First-principles data

monoclinic Fr2Na3Br5 (space group C2/m, No. 12) by PET-MAD-S 1.6 (machine-learned potential) (remark: without LO-TO splitting) -> highest Γ-point phonon frequency 161 1/cm
monoclinic ScPd6Ga2 (space group C2/m, No. 12) by r2SCAN+D3(BJ) -> computed energy gap 0.00 eV
monoclinic CSi7 (space group C2/m, No. 12), (1 0 0) facet, 3.7-Å-thick slab by GGA-PBEsol -> WF 4.78 eV
MgAg2SiTeS3 (space group Cm) by r²SCAN -> bulk modulus B0 55 GPa
orthorhombic Mg2La3Cd (space group Amm2, No. 38) by SCAN (remark: doubtful: it includes the strain energy of another functional's geometry) -> mixing enthalpy with respect to I4/mmm MgLa2 and I4/mmm MgCd2 -70.83 meV/atom
rhombohedral Ba4Zn2In (space group R-3m, No. 166), (10-11) facet, 9.8-Å-thick slab by HSE (remark: doubtful: it includes the strain energy of another functional's geometry) -> specific surface energy 0.28 J/m^2
MgIn2SiO6 (space group I4/m) by rMS-RPBEl -> enthalpy of formation -1.79 eV/atom
monoclinic BaSnNb2O8 (space group C2/m, No. 12), (1 0 0) facet, 9.0-Å-thick slab by vdW-DF3-opt2 (remark: doubtful: it includes the strain energy of another functional's geometry) -> specific surface energy 1.61 J/m^2
monoclinic barium metatitanate (space group C2/c, No. 15), (0 1 0) facet, 10.8-Å-thick slab by r2SCAN+D3(BJ)-ATM -> ionization potential (IP) 5.72 eV
CrMnIrSi (space group F-43m), (110) surface, 4.1 Å film by PBEsol+DMFT -> maximum dynamically screened moment of a d shell in the paramagnetic state 3.948 μB, maximum instantaneous local moment of a d shell 4.039 μB
triclinic Li6Nb2PO6 (space group P1, No. 1), pair in the close arrangement by r²SCAN (remark: doubtful: the reference from which the result counts may be unsound) -> pair association energy (negative favors association) -0.178 eV
monoclinic In2F3 (space group C2/m, No. 12), (0 1 0) facet, 8.6-Å-thick slab by GGA-PBEsol -> ionization potential (IP) 5.11 eV
hexagonal YTiPt (space group P-62m, No. 189) by HSE -> computed energy gap 0.00 eV
tetragonal CaMg4Au2 (space group P42/mnm, No. 136), (0 0 1) facet, 11.1-Å-thick slab by GGA-PBEsol -> specific surface energy 0.94 J/m^2
tetragonal ThAsS (space group P4/nmm, No. 129), (1 0 1) facet, 10.7-Å-thick slab by HSE -> computed energy gap 0.00 eV
hexagonal Y2Ni2Te (space group P-6m2, No. 187), (11-20) facet, 4.0-Å-thick slab by HSE03 -> computed energy gap 0.00 eV